Computed values

According to r2SCAN meta-GGA, CoPd intermetallic in P3m1 has an a of 5.334 Å and a c lattice constant of 12.78 Å.

According to r2SCAN meta-GGA, a V_Ni⁰ center in Mo₂CoNi intermetallic in P4/mmm (32-atom simulation cell) has an avg. 1NN radial relaxation around the defect (+ outward, − inward) of -0.015 Å and a largest atomic shift in the host crystal of 0.054 Å.

According to HSE06 hybrid DFT, a (100) slab of ordered Sb₂Se₀.₅Te₂.₅ in Imm2 (8.7 Å slab) (remark: doubtful: it includes the strain energy of another functional's geometry) has a surface formation energy of 0.0 J/m².

According to HSE06 hybrid DFT, the (001) surface of EuH2 in Pnma (10.4 Å film) has a maximum atom-resolved spin moment of 6.713 Bohr magnetons.

According to GGA-PBEsol, MgRhSi2 in Cmcm (remark: without LO-TO splitting) has a highest Γ-point phonon frequency of 359 cm^-1.

According to GGA-PBEsol, a (11-20) slab of MgPbSSe in P-6m2 (3.9 Å slab) has a surface formation energy of 0.2 J/m².

According to HSEsol+SOC, a (001) slab of ZnSb₂ (zinc antimonide) in P2₁/c (8.6 Å slab) (remark: doubtful: it includes the strain energy of another functional's geometry) has a surface formation energy of 0.5 J/m².

At the HSEsol level, a (100) slab of ordered Cd₀.₄Hg₀.₄Zn₀.₂S in I-4m2 (8.1 Å slab) shows an E_vac − E_VBM of 6.3 eV.

At the r2SCAN-L level, an Au_Pd⁰ center in Pd₂AuZn₃ intermetallic in P4/mmm (24-atom simulation cell) shows a density of electronic states g(E) within roughly 0.4 eV on either side of the Fermi level of 0.307 states/eV per atom.

According to TASK, a (010) slab of ordered In₀.₅Al₀.₅P₀.₅Sb₀.₅ in Cc (12.7 Å slab) has an electron affinity of 3.5 eV.

According to r2SCAN-L, a Ta_V center in VNi₃Se₄ (vanadium nickel selenide) in P-43m (1 out of 4) (remark: doubtful: it includes the strain energy of another functional's geometry) has a ΔE_sub of 0.2 eV.

At the rVV10 level, the (11-20) surface of hcp Sn in P63/mmc (11.8 Å film) (remark: doubtful) shows a density of electronic states g(E) within roughly 0.2 eV on either side of the Fermi level of 0.594 states/eV per atom.

At the r2SCAN meta-GGA level, FeCoNi₃Pt₃ intermetallic in C2/m shows a formation energy per atom of -0.2 eV atom⁻¹.

At the r2SCAN+rVV10 level, an In_Cr center in L12-ordered CrPt₃ (1 out of 8) (remark: doubtful) shows a total magnetization of the cell of 20.97 Bohr magnetons.

At the HSE12s level, a (010) slab of SrSnS₂ (strontium tin sulfide) in P2₁/m (6.2 Å slab) shows a theoretical direct band gap of 1.143 eV.

At the MGGAC level, Pt₂CuGa₃ intermetallic in R-3c shows a density of electronic states g(E) within roughly 0.4 eV on either side of the Fermi level of 0.332 states/eV per atom.

According to PET-MAD-S 1.6+D3(BJ) (machine-learned potential), ordered Hf₀.₇₅Ti₀.₂₅S₀.₇₅Se₁.₂₅ in Pm (remark: without LO-TO splitting) has a highest Γ-point phonon frequency of 314 cm^-1.

According to SevenNet-l3i5 (machine-learned potential), a P_S center (site 1 of 3) in wurtzite-stannite Cu₂CdSnS₄ (1 out of 16) has a ΔE_sub of 1.0 eV.

According to GGA-PBEsol, a Sc_Zr center in ordered Hf₀.₅Zr₀.₅CuSn₂ in P4mm (1 out of 4) has a density of electronic states g(E) within roughly 0.4 eV on either side of the Fermi level of 0.429 states/eV per atom.

According to BEEF-vdW, a (101) slab of Ti₆CSb₂ in Fm-3m (9.6 Å slab) has a density of electronic states g(E) within roughly 0.2 eV on either side of the Fermi level of 1.208 states/eV per atom.

At the GGA-PBEsol level, SrHf14Si9 in C2/m (middle pair) (remark: doubtful) shows a pair interaction energy E_int (negative values indicate attraction) of 0.067 eV.

According to SevenNet-0+D3(BJ) (machine-learned potential), TiGeTe4 in Cmc21 has a bulk modulus K of 31 GPa.

At the GGA-PBEsol level, a Hf_Nb⁰ center in HfTaNb intermetallic in P3m1 (27-atom simulation cell) shows a density of electronic states g(E) within roughly 0.4 eV on either side of the Fermi level of 1.269 states/eV per atom.

According to r2SCAN meta-GGA, a (11-20) slab of BaIrGaO₆ (barium iridium gallium oxide) in P312 (7.8 Å slab) has an electron affinity of 5.8 eV.